Calculated properties

Pb2CdSeTe2 (Imm2, #44)
functional: PBEsol
average DOS within approximately ±0.2 eV of the Fermi level: 0.115 states/eV per atom

ZrPd2Al5, film with its surfaces parallel to the (100) planes, about 10 Å thick (on the ordered crystal's own axes), with Ga for the outermost Al
functional: HISS
average DOS within approximately ±0.2 eV of the Fermi level: 0.275 states/eV per atom

La2Ni2Ga (Cmmm, #65), (100) surface, 3.9 Å film
functional: optB88-vdW
average DOS within approximately ±0.2 eV of the Fermi level: 0.760 states/eV per atom

TaRh2Zn (I4/mmm, #139), (100) surface, 4.1 Å film
functional: r2SCAN
average DOS within approximately ±0.2 eV of the Fermi level: 0.766 states/eV per atom

Rh2O3(II)-type iron(III) oxide (Pbcn, #60), (100) surface, 6.9 Å film
functional: PBEsol
average DOS within approximately ±0.2 eV of the Fermi level: 0.625 states/eV per atom
DOS spin polarization near EF: -85.49 %
maximum spin magnetic moment on a single atom: 2.374 μB

Pd2B (Pnnm), (010) surface, 12.7 Å film
functional: r2SCAN
average DOS within approximately ±0.2 eV of the Fermi level: 0.294 states/eV per atom

MgLa2Co2 (Immm), (010) surface, 8.6 Å film
functional: r2SCAN
average DOS within approximately ±0.2 eV of the Fermi level: 1.106 states/eV per atom

RuCo2PtAl4 (R-3m, #166), (11-20) surface, 4.1 Å film
functional: HSE06
average DOS within approximately ±0.2 eV of the Fermi level: 0.356 states/eV per atom
DOS spin polarization near EF: 3.26 %
maximum spin magnetic moment on a single atom: 1.825 μB

Hf4AlC2Te (P-6m2, #187)
functional: r2SCAN
average DOS within approximately ±0.2 eV of the Fermi level: 0.187 states/eV per atom

Ir2CoZn (R3m), (11-20) surface, 5.4 Å film
functional: r2SCAN
average DOS within approximately ±0.2 eV of the Fermi level: 0.823 states/eV per atom
DOS spin polarization near EF: -28.12 %
maximum spin magnetic moment on a single atom: 2.190 μB

Mg3PdGa2Al3 (P-62m, #189)
functional: r2SCAN+rVV10
average DOS within approximately ±0.2 eV of the Fermi level: 0.339 states/eV per atom

Sn5As4P (I4/mmm), (100) surface, 6.0 Å film
functional: r2SCAN
remark: doubtful: the cell's symmetry or starting geometry may have kept it from a lower structure
average DOS within approximately ±0.2 eV of the Fermi level: 0.545 states/eV per atom

Sr2Ag2In (C2/c, #15), (100) surface, 5.1 Å film
functional: HSE06
average DOS within approximately ±0.2 eV of the Fermi level: 0.581 states/eV per atom

Nb5Ru6Pt (Immm), (001) surface, 19.0 Å film
functional: r2SCAN+SOC
average DOS within approximately ±0.2 eV of the Fermi level: 0.628 states/eV per atom

V2WSi2, (100) film, about 10 Å thick (on the ordered crystal's own axes), with Nb for the outermost V
functional: r2SCAN
average DOS within approximately ±0.2 eV of the Fermi level: 0.635 states/eV per atom

ZrCu2Si2 (I4/mmm, #139), (100) surface, 11.2 Å film
functional: LDA
average DOS within approximately ±0.2 eV of the Fermi level: 0.451 states/eV per atom

TiV (P4/nmm), (001) surface, 19.3 Å film
functional: r2SCAN+D3(BJ)
average DOS within approximately ±0.2 eV of the Fermi level: 1.510 states/eV per atom

MgRuCoSi (F-43m, #216), (110) surface, 12.3 Å film
functional: r2SCAN
average DOS within approximately ±0.2 eV of the Fermi level: 0.652 states/eV per atom

W7Ag (Cmmm, #65)
functional: r2SCAN+SOC
average DOS within approximately ±0.2 eV of the Fermi level: 0.432 states/eV per atom

Ti2MoAl (P4/mmm, #123), (110) surface, 6.8 Å film
functional: HSE06
average DOS within approximately ±0.2 eV of the Fermi level: 0.730 states/eV per atom

Ti2MoPd (Fm-3m, #225), (110) surface, 11.0 Å film
functional: HSE12s
average DOS within approximately ±0.2 eV of the Fermi level: 0.546 states/eV per atom

Nb3SiN (Cmcm), (110) surface, 12.5 Å film
functional: HSE06
average DOS within approximately ±0.2 eV of the Fermi level: 0.394 states/eV per atom

BaIr2PdGa4 (R-3m, #166)
functional: HSE06
average DOS within approximately ±0.2 eV of the Fermi level: 0.294 states/eV per atom

Pd5CuGa6 (Cmmm, #65), (010) surface, 6.5 Å film
functional: HSE06
remark: doubtful
average DOS within approximately ±0.2 eV of the Fermi level: 0.331 states/eV per atom